compound; system; theory; remark; length of the new Si-F bond in the product [Å]; length of the new O-H bond in the product (shorter of two) [Å]; length of the new O-H bond in the product (longer of two) [Å]
SiO2 (amorphous, free surface OH: 1.4 nm⁻²); etch step (*O)3Si(OH) + HF(g) → (*O)2SiF(OH) + *OH (HF breaking the Si-O back bond, with a neighbouring group of the surface as the proton's relay), Si site with initial Si-O bond lengths of 1.62, 1.64, 1.64 and 1.66 Å, cleavage of the 1.64 Å bond, 1.45 nm² surface cell; r2SCAN+rVV10; "one patch of a glass that a learned potential made; one site of one small amorphous model; other bonds change too; the surface is metastable, as it has a lower form"; 1.58; 0.96; 0.96